Calculated properties

* a-HfO2 with 6.7 surface OH sites per nm², band of the bend of OH bonded to two Hf (the 2nd highest in wavenumber of 5 such; 2 modes per cell), cell area 1.2 nm²: rev-vdW-DF2 (remark: not checked against measurements; one small patch, and a learned potential made the glass) surface-normal component of the infrared intensity per cell 13 km/mol
* neutral loss of CH2 on electron ionization of gaseous CH2FCH2 (products: CH2F⁺ + CH2 + 2 e⁻), parent molecule: 2-fluoroethyl radical: CCSD(T)//ωB97X-D3(BJ) (remark: not checked against measurements) thermochemical threshold at 0 K 13.24 eV